At the PBE0-D3(BJ)//ωB97X-D3(BJ) level, gaseous Cu(OH)(dmap) (name: (1-dimethylamino-2-propoxo)(hydroxo)copper) (remark: not checked against measurements; a ground state's spin is unsure; the ion is at best metastable) shows an AIE of 8.07 eV.